First-principles data

[transition-state theory on r2SCAN+rVV10] methylated amorphous SiO2 (a model of SiOCH), with 2.8 Si-CH3 and 1.4 OH per nm², reaction OH* + toluidine → C7H8N* + H2O (toluidine = p-toluidine), 1.45 nm² cell, gas at 10 Pa (remark: this method missed its lab check on sticking probabilities; one patch of a glass that a learned potential made; the slab may have a lower form): log10 of the net rate per site in s⁻¹, ignoring competing reactions (150 °C) = -12.7, log10 of the net rate per site in s⁻¹, ignoring competing reactions (250 °C) = -10.7, log10 of the net rate per site in s⁻¹, ignoring competing reactions (350 °C) = -9.3, log10 of the net rate per site in s⁻¹, ignoring competing reactions (450 °C) = -8.3